First-principles data

Crystal, System, Method, Shortest N-Ti bond length between adsorbate and surface [Å]
pyridine adsorbed on bare TiN(100), "coverage 0.86 per nm², intact", rev-vdW-DF2, 2.08